Simulation summary

At the r2SCAN+rVV10 level, a P interstitial (P_i) in triclinic ordered GeSe0.75S0.25 in P-1, triclinic (atomically ordered alloy) shows a distance from the P atom to its nearest neighbour, S (charge +3) of 2.07 Å, a distance from the P atom to its nearest neighbour, S (charge +2) of 2.06 Å and a distance from the P atom to its nearest neighbour, S (charge -1) of 2.04 Å.